Calculated properties

Q: What does optB88-vdW//rev-vdW-DF2 give for the reaction MoOCl3(g) + 8/3 SiH(CH3)3(g) → Mo(s) + 7/3 SiCl(CH3)3(g) + 1/3 SiCl2(g) + CO(g) + 17/6 H2(g) (remark: this method missed its lab check, putting depositions too far uphill)?
A: The ΔEel for the reaction is 0.61 eV, the Gibbs free energy of reaction at 200 °C and 1 bar partial pressure of each gas is -1.18 eV, the Gibbs free energy of reaction at 300 °C and 1 bar partial pressure of each gas is -1.49 eV and the Gibbs free energy of reaction at 400 °C and 1 bar partial pressure of each gas is -1.79 eV.

Task: estimate the r²SCAN+rVV10//rev-vdW-DF2 result for the reaction Ru(cod)(CO)3(g) + 2 CH3CH2OH(g) → Ru(s) + 2 CH3CHO(g) + 4 C2H4(g) + 3 CO(g) (cod: 1,5-cyclooctadiene) (remark: this method missed its lab check, putting depositions too far uphill).
Answer: ΔEel for the reaction 6.08 eV, Gibbs free energy of reaction at 200 °C and 1 bar partial pressure of each gas 0.72 eV, Gibbs free energy of reaction at 300 °C and 1 bar partial pressure of each gas -0.27 eV and Gibbs free energy of reaction at 400 °C and 1 bar partial pressure of each gas -1.24 eV